Simulation summary

1. ZnF₂(110) with one added ZnF₂ unit, ligand transfer F* + SiCl2(CH3)2 → Cl* + SiFCl(CH3)2, which hands Cl to the added Zn atom (originally bonded to 5 F), 1.65 nm² cell: transition-state theory on ωB97M-V//r2SCAN+rVV10 (remark: r2SCAN+rVV10 missed its lab check on barriers; the products lie above the transition state) log10 of the rate constant of crossing the barrier in s⁻¹ (from the adsorbed state, 150 °C) 9.4, log10 of the rate constant of crossing the barrier in s⁻¹ (from the adsorbed state, 250 °C) 9.8, log10 of the rate constant of crossing the barrier in s⁻¹ (from the adsorbed state, 350 °C) 10.1
2. amorphous Si₃N₄ functionalized with NH₂ (4.3/nm²) and NH (4.3/nm²), etch step (*N)2Si(OH)2 + H2O(g) + H2O(g) → (*N)Si(OH)3 + *NH + H2O(g) (H2O breaking the Si-N back bond, with a second H2O as the proton's relay; once the site has reacted with 1 H2O), at the Si that starts bonded to O at 1.65, O at 1.66, N at 1.74 and N at 1.74 Å, whose 1.74 Å bond breaks, 1.16 nm² cell: transition-state theory on HSE06-D3(BJ)//r2SCAN+rVV10 (remark: r2SCAN+rVV10 missed its lab check on barriers; its edge-sharing tetrahedra may be unusually reactive; one patch of a glass that a learned potential made; one site of one small amorphous model; the surface is metastable, as it has a lower form) log10 of the rate constant of crossing the barrier in s⁻¹ (from the adsorbed state, 25 °C) -12.4, log10 of the rate constant of crossing the barrier in s⁻¹ (from the adsorbed state, 250 °C) -1.5, log10 of the rate constant of crossing the barrier in s⁻¹ (from the adsorbed state, 600 °C) 4.3
3. hydroxylated α-Al₂O₃(0001) (15.3 bridging OH nm⁻²), reaction O-H* + ZrI4 → O-ZrI3* + HI (first ligand exchange), 1.37 nm² cell: transition-state theory on rev-vdW-DF2//r2SCAN+rVV10 (remark: r2SCAN+rVV10 missed its lab check on barriers; a higher saddle may lie on the way; a lower path may exist) log10 of the rate constant of crossing the barrier in s⁻¹ (from the adsorbed state, 100 °C) -7.0, log10 of the rate constant of crossing the barrier in s⁻¹ (from the adsorbed state, 200 °C) -2.7, log10 of the rate constant of crossing the barrier in s⁻¹ (from the adsorbed state, 300 °C) 0.1, log10 of the rate constant of crossing the barrier in s⁻¹ (from the adsorbed state, 400 °C) 2.0
4. hydroxylated beta-Ga₂O₃ (010) surface with 5.8 terminal and 5.8 bridging OH groups per square nanometre, reaction O-H* + GaMe2(OiPr) → O-GaMe(OiPr)* + CH4 (first ligand exchange), 1.37 nm² cell: transition-state theory on rev-vdW-DF2//r2SCAN+rVV10 (remark: r2SCAN+rVV10 missed its lab check on barriers; a higher saddle may lie on the way; other bonds change too) log10 of the rate constant of crossing the barrier in s⁻¹ (from the adsorbed state, 100 °C) -4.7, log10 of the rate constant of crossing the barrier in s⁻¹ (from the adsorbed state, 200 °C) -1.0, log10 of the rate constant of crossing the barrier in s⁻¹ (from the adsorbed state, 300 °C) 1.3, log10 of the rate constant of crossing the barrier in s⁻¹ (from the adsorbed state, 400 °C) 3.0
5. hydroxylated anatase-phase TiO₂ (001), terminal OH site density 4.7 per nm², reaction O-H* + TiCp(OMe)3 → O-Ti(C5H5)(OMe)2* + MeOH (first ligand exchange), 1.28 nm² cell: transition-state theory on ωB97M-V//r2SCAN+rVV10 (remark: r2SCAN+rVV10 missed its lab check on barriers; a higher saddle may lie on the way; a lower path may exist; the products lie above the transition state) log10 of the rate constant of crossing the barrier in s⁻¹ (from the adsorbed state, 100 °C) 3.6, log10 of the rate constant of crossing the barrier in s⁻¹ (from the adsorbed state, 200 °C) 5.6, log10 of the rate constant of crossing the barrier in s⁻¹ (from the adsorbed state, 300 °C) 6.9, log10 of the rate constant of crossing the barrier in s⁻¹ (from the adsorbed state, 400 °C) 7.9
6. (101)-oriented α-cristobalite SiO₂ with 4.9 single surface silanol groups per square nanometer, etch step (*O)Si(CH3)3 + HF(g) + H2O(g) → *OH + H2O(g) + SiF(CH3)3(g) (HF breaking the last Si-O back bond, with H2O as the proton's relay), 1.63 nm² cell: transition-state theory on rev-vdW-DF2//r2SCAN+rVV10 (remark: r2SCAN+rVV10 missed its lab check on barriers) log10 of the rate constant of crossing the barrier in s⁻¹ (from the adsorbed state, 25 °C) -12.5, log10 of the rate constant of crossing the barrier in s⁻¹ (from the adsorbed state, 250 °C) -2.1, log10 of the rate constant of crossing the barrier in s⁻¹ (from the adsorbed state, 600 °C) 3.4
7. Ge(100)-(2×1) with one SH and one H on each dimer, all SH on the same side of the dimer row, etch step (*Ge)2(*GeH)Ge(SH) + H2O(g) + H2O(g) → (*Ge)(*GeH)Ge(OH)(SH) + *GeH + H2O(g) (H2O breaking the Ge-Ge back bond, with a second H2O as the proton's relay), at a site where one Ge atom starts bonded to S at 2.26, Ge at 2.45, Ge at 2.46, Ge at 2.50 Å, 1.28 nm² cell: transition-state theory on ωB97M-V//r2SCAN+rVV10 (remark: r2SCAN+rVV10 missed its lab check on barriers) log10 of the rate constant of crossing the barrier in s⁻¹ (from the adsorbed state, 25 °C) -26.4, log10 of the rate constant of crossing the barrier in s⁻¹ (from the adsorbed state, 250 °C) -10.2, log10 of the rate constant of crossing the barrier in s⁻¹ (from the adsorbed state, 600 °C) -1.6
8. (110)-oriented GaP surface, otherwise free of adsorbates, reaction H* + H* → H2(g) (recombinative desorption) at two bonded surface atoms (Ga-H and P-H), 1.25 nm² cell: transition-state theory on HSE06-D3(BJ)//r2SCAN+rVV10 (remark: r2SCAN+rVV10 missed its lab check on barriers; a higher saddle may lie on the way) log10 of the rate constant of crossing the barrier in s⁻¹ (400 °C) 0.6, log10 of the rate constant of crossing the barrier in s⁻¹ (550 °C) 2.9, log10 of the rate constant of crossing the barrier in s⁻¹ (700 °C) 4.5
9. otherwise H-covered Si(001)-2×1 with rebonded SB steps, reaction SbH3(g) → SbH2* + H* (dissociative adsorption) at the two atoms of the upper terrace's last dimer (bare Si and bare Si), 4.73 nm² cell: transition-state theory on HSE06-D3(BJ)//r2SCAN+rVV10 (remark: r2SCAN+rVV10 missed its lab check on barriers; a barrierless path may exist; a lower path may exist) log10 of the rate constant of crossing the barrier in s⁻¹ (from the adsorbed state, 1000 °C) 12.4
10. Ta₂O₅ (amorphous, OH coverage 4.7 nm⁻²), reaction O-TaCl4* + H2O → O-TaCl3(OH)* + HCl (co-reactant's ligand exchange; following O-H* + TaCl5 → O-TaCl4* + HCl; the grafted Ta is bonded to one O of the surface; one surface proton has also moved), 1.27 nm² cell: transition-state theory on HSE06-D3(BJ)//r2SCAN+rVV10 (remark: r2SCAN+rVV10 missed its lab check on barriers; one patch of a glass that a learned potential made; the barrier may be largely the molecule's release from another site; the products lie above the transition state; the reference surface relaxed to a lower form) log10 of the rate constant of crossing the barrier in s⁻¹ (from the adsorbed state, 400 °C) 5.3
11. hydroxylated cubic bixbyite Y₂O₃(111) with 3.1 bridging OH groups per nm², reaction O-H* + ZnEt2 → O-ZnEt* + C2H6 (first ligand exchange), 1.94 nm² cell: transition-state theory on r2SCAN+rVV10 (remark: this method missed its lab check on barriers) log10 of the rate constant of crossing the barrier in s⁻¹ (from the adsorbed state, 100 °C) -0.1, log10 of the rate constant of crossing the barrier in s⁻¹ (from the adsorbed state, 200 °C) 2.6, log10 of the rate constant of crossing the barrier in s⁻¹ (from the adsorbed state, 300 °C) 4.3, log10 of the rate constant of crossing the barrier in s⁻¹ (from the adsorbed state, 400 °C) 5.6
12. fluorinated (1̄11)-oriented slab of monoclinic ZrO₂ with 18.0 × 10¹⁴ fluorine atoms per cm², ligand transfer F* + AlH(CH3)2 → H* + AlF(CH3)2, which hands H to a top Zr atom (originally bonded to 5 F and 3 O), 1.33 nm² cell: transition-state theory on RPBE//r2SCAN+rVV10 (remark: r2SCAN+rVV10 missed its lab check on barriers; a higher saddle may lie on the way; a lower path may exist; the products lie above the transition state; the saddle may be that of another motion; the starting site has a lower form; the surface is metastable, as it has a lower form) log10 of the rate constant of crossing the barrier in s⁻¹ (from the adsorbed state, 150 °C) 7.1, log10 of the rate constant of crossing the barrier in s⁻¹ (from the adsorbed state, 250 °C) 8.1, log10 of the rate constant of crossing the barrier in s⁻¹ (from the adsorbed state, 350 °C) 8.8
13. GaF3(01-12) at its fivefold site, ligand transfer F* + Al(C2H5)3 → C2H5* + AlF(C2H5)2, which hands C2H5 to a top Ga atom (originally bonded to 5 F), 2.01 nm² cell: transition-state theory on r2SCAN+rVV10 (remark: this method missed its lab check on barriers; a lower path may exist; the products lie above the transition state) log10 of the rate constant of crossing the barrier in s⁻¹ (from the adsorbed state, 150 °C) 8.1, log10 of the rate constant of crossing the barrier in s⁻¹ (from the adsorbed state, 250 °C) 9.0, log10 of the rate constant of crossing the barrier in s⁻¹ (from the adsorbed state, 350 °C) 9.6
14. monolayer MoS2, etch step O3(g) → O (on 1 S) + O2 (near the surface, with no covalent bond to it) (O3 breaking its O-O bond), 1.40 nm² cell: transition-state theory on HSE06-D3(BJ)//r2SCAN+rVV10 (remark: not checked against measurements; a spin crossing wasn't calculated; its electronic state is in doubt) log10 of the rate constant of crossing the barrier in s⁻¹ (from the adsorbed state, 25 °C) -1.5
15. otherwise H-covered Ge(001)-2×1, reaction Cl* + H* → HCl(g) (recombinative desorption) at facing atoms of two dimer rows (Ge-Cl and Sn-H), 2.56 nm² cell: transition-state theory on r2SCAN+rVV10 (remark: this method missed its lab check on barriers; the products lie above the transition state) log10 of the rate constant of crossing the barrier in s⁻¹ (300 °C) -3.5, log10 of the rate constant of crossing the barrier in s⁻¹ (400 °C) -0.9, log10 of the rate constant of crossing the barrier in s⁻¹ (500 °C) 0.9
16. Si0.5Ge0.5(100)-(2×1), with one H on each dimer atom, etch step (*Ge)(*Si)GeF2 + HF(g) + H2O(g) → (*Si)GeF3 + *GeH + H2O(g) (HF breaking the Ge-Ge back bond, with H2O as the proton's relay; once the site has reacted with 1 HF), at the Ge that starts bonded to F at 1.75, F at 1.77, Si at 2.39 and Ge at 2.42 Å, whose 2.42 Å bond breaks, 1.22 nm² cell: transition-state theory on HSE06-D3(BJ)//r2SCAN+rVV10 with a ωB97M-V cluster correction (remark: r2SCAN+rVV10 missed its lab check on barriers; one random arrangement of the alloy) log10 of the rate constant of crossing the barrier in s⁻¹ (from the adsorbed state, 25 °C) -19.6, log10 of the rate constant of crossing the barrier in s⁻¹ (from the adsorbed state, 250 °C) -6.1, log10 of the rate constant of crossing the barrier in s⁻¹ (from the adsorbed state, 600 °C) 1.1
17. Pd(111) with 3.8 Cl per nm² on its terrace, etch step *PdCl + *Cl → PdCl2(g) (the Pd is an adatom, and takes Cl from the terrace), 1.05 nm² cell: transition-state theory on r2SCAN+rVV10 (remark: not checked against measurements; r2SCAN+rVV10's magnetism here may be an artefact; the products lie above the transition state; the saddle may be that of another motion) log10 of the rate constant of crossing the barrier in s⁻¹ (25 °C) 11.4, log10 of the rate constant of crossing the barrier in s⁻¹ (250 °C) 11.8, log10 of the rate constant of crossing the barrier in s⁻¹ (600 °C) 12.0
18. InP(110) surface without adsorbates, reaction H2S → SH* + H* (dissociative adsorption), 1.47 nm² cell: transition-state theory on RPBE//r2SCAN+rVV10 (remark: r2SCAN+rVV10 missed its lab check on barriers) log10 of the rate constant of crossing the barrier in s⁻¹ (from the adsorbed state, 300 °C) 6.7, log10 of the rate constant of crossing the barrier in s⁻¹ (from the adsorbed state, 400 °C) 7.6
19. 4H-polytype SiC(0001) carrying one OH on every surface Si atom, reaction O-H* + ZnEt2 → O-ZnEt* + C2H6 (first ligand exchange), 0.98 nm² cell: transition-state theory on HSE06-D3(BJ)//r2SCAN+rVV10 with a CCSD(T) cluster correction (remark: r2SCAN+rVV10 missed its lab check on barriers; on the hexagonally stacked one of this polytype's two terraces) log10 of the rate constant of crossing the barrier in s⁻¹ (from the adsorbed state, 100 °C) 5.6, log10 of the rate constant of crossing the barrier in s⁻¹ (from the adsorbed state, 200 °C) 7.0, log10 of the rate constant of crossing the barrier in s⁻¹ (from the adsorbed state, 300 °C) 7.9, log10 of the rate constant of crossing the barrier in s⁻¹ (from the adsorbed state, 400 °C) 8.5
20. clean copper (110) surface, reaction AlMe3 → AlMe2* + Me* (dissociative adsorption), 1.08 nm² cell: transition-state theory on rev-vdW-DF2//r2SCAN+rVV10 (remark: r2SCAN+rVV10 missed its lab check on barriers) log10 of the rate constant of crossing the barrier in s⁻¹ (from the adsorbed state, 100 °C) 11.4, log10 of the rate constant of crossing the barrier in s⁻¹ (from the adsorbed state, 200 °C) 11.6, log10 of the rate constant of crossing the barrier in s⁻¹ (from the adsorbed state, 300 °C) 11.8, log10 of the rate constant of crossing the barrier in s⁻¹ (from the adsorbed state, 400 °C) 12.0
21. GaAs(001)-c(4×4)α, otherwise clean, reaction Cl* + H* → HCl(g) (recombinative desorption) at the two atoms of one dimer (Ga-Cl and As-H), the dimer is the middle one of its block, 1.28 nm² cell: transition-state theory on RPBE//r2SCAN+rVV10 (remark: r2SCAN+rVV10 missed its lab check on barriers) log10 of the rate constant of crossing the barrier in s⁻¹ (400 °C) 5.6, log10 of the rate constant of crossing the barrier in s⁻¹ (550 °C) 7.0, log10 of the rate constant of crossing the barrier in s⁻¹ (700 °C) 7.9
22. otherwise clean (110)-oriented InAs surface, reaction CH3* → CH2* + H* (decomposition of an adsorbed fragment; the group's H moves to a surface As atom that is bonded to its site, and its C atom bonds to a surface In atom that is two bonds from its site) at two bonded surface atoms (In-CH3 and As-H), 1.57 nm² cell: transition-state theory on r2SCAN+rVV10 (remark: this method missed its lab check on barriers) log10 of the rate constant of crossing the barrier in s⁻¹ (400 °C) -10.7, log10 of the rate constant of crossing the barrier in s⁻¹ (550 °C) -6.4, log10 of the rate constant of crossing the barrier in s⁻¹ (700 °C) -3.4
23. otherwise clean (101̄0)-oriented GaN surface, reaction CH3* + H* → CH4(g) (recombinative desorption) at two top atoms that face each other across a trough (Ga-CH3 and N-H), 1.32 nm² cell: transition-state theory on ωB97M-V//r2SCAN+rVV10 (remark: r2SCAN+rVV10 missed its lab check on barriers) log10 of the rate constant of crossing the barrier in s⁻¹ (700 °C) 4.7, log10 of the rate constant of crossing the barrier in s⁻¹ (900 °C) 6.1, log10 of the rate constant of crossing the barrier in s⁻¹ (1100 °C) 7.2
24. TiN(100) surface without adsorbates, reaction AlMe2Cl → AlMeCl* + Me* (dissociative adsorption), 1.16 nm² cell: transition-state theory on rev-vdW-DF2//r2SCAN+rVV10 (remark: r2SCAN+rVV10 missed its lab check on barriers; its electronic state is in doubt) log10 of the rate constant of crossing the barrier in s⁻¹ (from the adsorbed state, 100 °C) -11.1, log10 of the rate constant of crossing the barrier in s⁻¹ (from the adsorbed state, 200 °C) -6.0, log10 of the rate constant of crossing the barrier in s⁻¹ (from the adsorbed state, 300 °C) -2.6, log10 of the rate constant of crossing the barrier in s⁻¹ (from the adsorbed state, 400 °C) -0.3